Computed values

the reaction NH2* + O* → NH* + OH* on Mo(321) by rev-vdW-DF2 (remark: this method missed its lab check) → reaction barrier referenced to the separately adsorbed reactants 1.07 eV